When Mg6AlO8 (magnesium aluminum oxide) (Fm-3m) is calculated with r2SCAN, the log moment slope with log volume is 0.45 and the hydrostatic bulk modulus is 150 GPa.
When Sr3Co4Ga4 intermetallic (I-43m) is calculated with r2SCAN, the log moment slope with log volume is 1.39 and the hydrostatic bulk modulus is 63.9 GPa.
We ran r2SCAN on Zr2Co2Zn intermetallic (Immm) and found that its log moment slope with log volume is 2.63 and its hydrostatic bulk modulus is 140 GPa.
When BaSr4Zn intermetallic (P4/mmm) is calculated with r2SCAN, the log moment slope with log volume is -0.07 and the hydrostatic bulk modulus is 14.2 GPa.
We ran r2SCAN on Ta3Ru2 intermetallic (P4/mmm) and found that its log moment slope with log volume is 4.60 and its hydrostatic bulk modulus is 250 GPa.
When Cu4S2Cl5 (P-1) is calculated with r2SCAN, the log moment slope with log volume is 0.18 and the hydrostatic bulk modulus is 17.7 GPa.
We ran r2SCAN on Ti4AlC2 (Cmcm) and found that its log moment slope with log volume is 4.21 and its hydrostatic bulk modulus is 168 GPa.
When TiTa2Ir intermetallic (P42/mmc) is calculated with r2SCAN, the log moment slope with log volume is 1.33 and the hydrostatic bulk modulus is 232 GPa.